Simulation summary

Sr$_2$Mg$_{12}$Zn$_7$ (P$\bar{6}$, No. 174), V$_{\mathrm{Zn}}^{×}$, 1e, (x, y, z) = (2/3, 1/3, 0), μ_Zn at the Zn-rich limit by r²SCAN -> formation enthalpy 0.28 eV
C$_9$H$_{17}$NO$_6$ (P2$_1$, No. 4), V$_{\mathrm{O}}^{×}$, 2a site (0.04, 0.38, 0.4), O-rich conditions by r²SCAN+rVV10 -> formation enthalpy 2.01 eV
CuSiO$_3$ (Pmma, No. 51), V$_{\mathrm{O}}^{×}$, under O-rich conditions, 4j site with fractional coordinates 0.09, 0.5, 0.22 by r²SCAN+rVV10 -> formation enthalpy 4.69 eV
chalcopyrite CuInSe2 (I-42d), neutral Se vacancy, Se-rich by r²SCAN -> formation enthalpy 2.27 eV
Cu2CdGeSeS3 (Cm), neutral Cd vacancy, Cd-rich by r²SCAN -> formation enthalpy 1.83 eV
C8 N8 Ni2 W1 (I4/mcm), neutral carbon vacancy, carbon-rich environment by r²SCAN -> formation enthalpy 2.35 eV
ZnC4O4·2H2O (C2/c), neutral Zn vacancy, Zn-rich by r²SCAN -> formation enthalpy 7.07 eV
ordered TiGe$_{0.5}$Si$_{1.5}$ (Pmmn, No. 59), V$_{\mathrm{Si}}^{×}$, 2b site (0.25, 0.75, 0.69), under Si-rich conditions by r²SCAN -> formation enthalpy 0.35 eV
La$_3$Au$_3$Sb$_4$ (I$\bar{4}$3d, No. 220), V$_{\mathrm{La}}^{×}$, under lanthanum-rich conditions by r²SCAN+rVV10 -> formation enthalpy 5.70 eV
brannerite-type MgV$_2$O$_6$, v$_{\mathrm{Mg}}^{×}$, under magnesium-rich conditions by r²SCAN -> formation enthalpy 9.54 eV
SnSeS (P6$_3$mc, No. 186), V$_{\mathrm{Sn}}^{×}$, under tin-rich conditions by r²SCAN+rVV10 (remark: ends as Se on Sn's site beside a vacancy of Se) -> formation enthalpy 2.90 eV
CdAl4P4Se (R3m), neutral P vacancy, site 3a at 0 0 0.05, P-rich by r²SCAN -> formation enthalpy 3.95 eV
BaCoP$_2$O$_7$ (P$\bar{1}$, No. 2), V$_{\mathrm{Ba}}^{×}$, under barium-rich conditions by r²SCAN+U -> formation enthalpy 10.64 eV
GaMo4Se8 (F-43m), neutral Mo vacancy, Mo-rich by r²SCAN -> formation enthalpy 2.09 eV
LaPtIn (P$\bar{6}$2m, No. 189), V$_{\mathrm{La}}^{×}$, under lanthanum-rich conditions by r²SCAN -> formation enthalpy 3.59 eV
GaVO$_4$ (C2/m, No. 12), v$_{\mathrm{Ga}}^{×}$, under gallium-rich conditions by r²SCAN -> formation enthalpy 8.21 eV